Simulation summary

PBEsol ΔSCF on r2SCAN+rVV10 geometries gives a C atom (in C5H15N2O3Sn; bonded to 3 H and N; one of 4 alike) of the adsorbed product of the step O-SnMe(NMe2)2* + O3 → O-Sn(NMe2)2(OOOMe)* (earlier: SnMe(NMe2)3 binds at O-H and loses NMe2 as HNMe2) on α-cristobalite SiO2 (101) with silanol number αOH = 4.9 nm⁻² (single silanols) (coverage 0.61 per nm²) (remark: its lab check passed, but had no case like this; the product may have lower forms) a C 1s binding energy (referenced to the vacuum level of the adsorbate-free surface, calibrated to one measured line) of 291.36 eV.